r²SCAN run on GaN (space group P63mc), ordered alloy with B on 1 of 8 Ga sites, wurtzite structure, neutral Ga7BN8 cell of symmetry P3m1, in tension along [0001], other stresses relaxed finished: tensile stress (true) at 1% extension = 3.85 GPa, tensile stress (true) at 2.5% extension = 9.66 GPa, tensile stress (true) at 5% extension = 18.5 GPa, tensile stress (true) at 6.2% extension = 22.1 GPa, tensile stress (true) at 7.5% extension = 25.2 GPa, tensile stress (true) at 8.1% extension = 26.0 GPa
LAK with a full core hole on r²SCAN geometries run on non-crystalline In–Ga–Zn oxide with [In]:[Ga]:[Zn] = 2:3:1, O atom (neighbours Ga at 1.89 Å (which has 5 O), Zn at 2.12 Å (5 O), In at 2.24 Å (6 O), In at 2.33 Å (6 O)), pristine, quenched model 3, 1 eV broadening, energies calibrated against the measured ZnO peak (remark: such values missed their lab check; a learned potential made the glass) finished: O K-edge XANES onset energy at σ = 0.25 Mb = 531.79 eV, O K-edge absorption centroid position in the 528–548 eV window = 538.30 eV, photon energy of the 1st of 2 absorption maxima at the oxygen K edge = 533.2 eV, O K-edge absorption peak energy (2nd of 2 peaks) = 538.4 eV
HSE run on substitutional N on a threefold-coordinated Si site with three Si neighbors near the Si2N2O/Si(001) interface, at a depth of 1.0 Å in the Si from interface 2 (remark: one site in one model; shallow levels aren't counted) finished: equilibrium charge state for any Fermi level position in the Si gap = 0.00 e
RPBE on r²SCAN geometries run on silicon(IV) oxide, struck Si lattice atom, 180-atom α-quartz-type supercell at 0 K, 35.7 eV transferred to a primary knock-on atom with 4 bonded O neighbors, impulse tilted approx. 3° from [11-20] and 56° from the direction toward one of them, Si atom at forward distance 4.9 Å and perpendicular distance 0.3 Å, individual trajectory (remark: not checked against measurements) finished: maximum potential energy along the trajectory relative to the perfect crystal = 26.35 eV
DD-PBE0 on HSE06 geometries run on HfZrO4 (space group Pc), C on O's site next to N on O's site, polar orthorhombic phase, Hf and Zr in alternate (001) planes, charge 0, spin 1/2, on the O site with 2 Hf and 2 Zr at a mean 2.19 Å and the O site with 2 Hf and 2 Zr at a mean 2.19 Å, about C1 symmetry, nucleus: Hf with 6 O at 2.02 to 2.26 Å and 1 N at 2.56 Å, 3.6 Å from the atom with the most spin (remark: the isotropic part lacks core polarization) finished: ¹⁷⁷Hf Fermi contact hyperfine interaction = 29.4 MHz, dipolar ¹⁷⁷Hf hyperfine coupling constant T (A∥ = a_iso + 2T) = 2.79 MHz
r²SCAN+rVV10//rev-vdW-DF2 run on elementary reaction cyclo[CCHCHCHCH]_ads → cyclo[CCCHCHCH]_ads + H_ads over Al/Cu-terminated eta2-CuAl(001) (axis setting b < c < a) (remark: not checked against measurements) finished: ΔE of reaction with adsorbates at infinite separation = 0.35 eV
HSE run on A-type lanthanum sesquioxide, Hf replacing La neighboring Hf replacing La, charge +1, spin 1/2, about C1 symmetry, nucleus: La with 7 O at 2.39 to 2.63 Å, 4.01 Å from the atom with the most spin (remark: this charge is never the stable one; the isotropic part lacks core polarization) finished: isotropic hyperfine constant a_iso of ¹³⁹La = 20.0 MHz, anisotropic HF constant b of ¹³⁹La (defined by A∥ = a + 2b) = 0.52 MHz
PBEsol on r²SCAN geometries run on interstitial Ag in amorphous In2O3, net charge +2, Fermi energy at midgap, cell average over ground-state sites (remark: not checked against measurements; a learned potential made the glass) finished: dissolution energy relative to bulk Ag = 0.18 eV, insertion energy relative to an isolated Ag atom = -2.91 eV
rev-vdW-DF2 run on H2 adsorbate on a tetragonal WSi2(112) slab with Si termination and a pre-existing N adlayer of 9.6 atoms nm⁻², 1.24 nm² surface supercell (remark: this method missed its lab check on clean surfaces; the surface itself rearranges; the layer rearranges into a lower form than its reference; may include a further rebuilding of the surface) finished: Ead (negative = bound) = -0.10 eV, ΔE_ads relative to the clean surface (positive = weaker adsorption) = -0.04 eV
one-shot HSE06 on r²SCAN+rVV10 orbitals and geometries run on a free-standing (111) film of 6 cation layers cut from monoclinic (P21/c) Hf0.5Zr0.5O2, Hf and Zr in alternate planes, bare, doped with 2 Y for Hf and 1 O vacancy per 49 Å² cell, dopants in the outermost cation layer (remark: the same calculation in r2SCAN+rVV10 missed its lab check) finished: energy change on moving Y from the middle of the film to this layer (negative if favorable) = -0.936 eV per Y
ωB97M-V//r²SCAN+rVV10 run on H:3C-SiC(001) (2×1 reconstruction), reaction AlCH3(g) + H* → AlH(CH3)* (insertion in a surface bond) at a surface Si atom, surface cell area 1.52 nm² (remark: not checked against measurements) finished: adsorption energy prior to reaction, negative for binding = -0.39 eV, energy change on going from the separated reactants to the product = -1.51 eV
RPBE on r²SCAN geometries run on V2AlC (space group P63/mmc), Ga on Al's site (remark: not checked against measurements) finished: heat of solution of gallium (references: bulk Ga and bulk Al) = 0.05 eV